{"compound": "Mg interstitial in a-SiO2", "system": "in charge state +1, EF = (E_VBM + E_CBM)/2, averaged over the most favourable site per cell", "method": "HSE06 on r²SCAN geometries", "remark": "not checked against measurements; a learned potential made the glass", "solution energy (against a free Mg atom) [eV]": -1.13}
{"compound": "CuAl2", "space_group": "I4/mcm", "system": "Ar trapped at a vacancy of Al, Ar next to 11 Al and 4 Cu, including the vacancy's formation, Ar taken from Ar gas, removed Al referred to the pure element", "method": "r²SCAN+rVV10 on rescaled r²SCAN geometries", "remark": "not checked against measurements", "solution energy (without zero-point energy) [eV]": 4.91, "solution energy (with zero-point energy from r2SCAN) [eV]": 4.94}
{"compound": "amorphous SiCN:H with a hydrogen content of 39 at.% (simulation cell Si36N22C28H54)", "system": "one NO molecule, lowest-energy solute site in one amorphous cell, centred 2.8 Å from the nearest atom of the solute-free host, minimum solute–host separation r(N–H) = 2.51 Å", "method": "PBE0-D3(BJ) on r²SCAN+rVV10 geometries", "remark": "not checked against measurements; the glass is a bond-switching model; the search can miss sites where the gas takes an electron or reacts", "solution energy (from the free gas, negative if bound) [eV]": -0.29}
{"compound": "low-density amorphous SiO2", "system": "one Xe atom, lowest-energy solute site in one amorphous cell, centred 3.59 Å from the nearest atom of the solute-free host, minimum solute–host separation r(Xe–O) = 3.61 Å", "method": "PBE0-D3(BJ) on r²SCAN+rVV10 geometries", "remark": "not checked against measurements; the glass is a bond-switching model", "solution energy (from the free gas, negative if bound) [eV]": -0.44}
{"compound": "Si42C10O64 model of amorphous silicon oxycarbide containing 9 at.% carbon and no hydrogen", "system": "one Ar atom, lowest-energy solute site in one amorphous cell, centred 3.33 Å from the nearest atom of the solute-free host, minimum solute–host separation r(Ar–O) = 3.33 Å", "method": "r²SCAN on r²SCAN+rVV10 geometries", "remark": "not checked against measurements; the glass is a bond-switching model", "solution energy (from the free gas, negative if bound) [eV]": -0.08}
{"compound": "a-SiBCN (8 at.% H, Si28B24N54C8H10 supercell)", "system": "one CO2 molecule, lowest-energy solute site in one amorphous cell, centred 2.78 Å from the nearest atom of the solute-free host, minimum solute–host separation r(O–H) = 2.20 Å", "method": "r²SCAN+rVV10", "remark": "not checked against measurements; the glass is a bond-switching model; for the intact gas, which may also react with the glass", "solution energy (from the free gas, negative if bound) [eV]": -0.56, "zero-point correction to the solution energy [eV]": 0.03}
{"compound": "cobalt aluminide", "space_group": "No. 221", "system": "F at an interstitial site, ground-state configuration, F adjacent to 2 Al and 2 Co, for HF reacting to give dissolved F and free H2", "method": "PBEsol on rescaled r²SCAN geometries", "remark": "not checked against measurements; run without spin, though r2SCAN would give the crystal moments", "solution energy (without zero-point energy) [eV]": 4.09, "solution energy (with zero-point energy from r2SCAN) [eV]": 4.05}
{"compound": "an extra W atom in amorphous Ta36Si14N50", "system": "relaxed from the largest voids, mean over sites", "method": "RPBE on r²SCAN geometries", "remark": "not checked against measurements; a learned potential made the glass; the glass settled further at some sites", "solution energy (against bulk W) [eV]": 1.41}
{"compound": "a-SiN:H with 20 at.% H (Si44N62H26 model)", "system": "one Kr atom, lowest-energy solute site in one amorphous cell, centred 3.13 Å from the nearest atom of the solute-free host, minimum solute–host separation r(Kr–H) = 3.13 Å", "method": "rev-vdW-DF2 on r²SCAN+rVV10 geometries", "remark": "not checked against measurements; the glass is a bond-switching model", "solution energy (from the free gas, negative if bound) [eV]": -0.39}
{"compound": "fluorinated silicate glass (SiOF) containing 7 at.% F (Si36F8O68 cell)", "system": "one triplet O2 molecule, lowest-energy solute site in one amorphous cell, centred 3.2 Å from the nearest atom of the solute-free host, minimum solute–host separation r(O–F) = 3.14 Å", "method": "PBE0-D3(BJ) on r²SCAN+rVV10 geometries", "remark": "not checked against measurements; the glass is a bond-switching model; the search can miss sites where the gas takes an electron or reacts", "solution energy (from the free gas, negative if bound) [eV]": -0.21}
{"compound": "pentatitanium trisilicide", "space_group": "No. 193", "system": "Au at an interstitial site", "method": "PBEsol on r²SCAN geometries", "remark": "not checked against measurements; it pushes an atom of Si off its site", "solution energy (against bulk Au) [eV]": 1.14}
{"compound": "dimolybdenum nitride", "space_group": "No. 141", "system": "Mo-site W", "method": "r2SCAN meta-GGA", "remark": "not checked against measurements; the host's order may not be its lowest; the perfect host can distort, which makes this less sure; may not be converged with the cell's size", "solution energy (against bulk W and bulk Mo) [eV]": -0.14}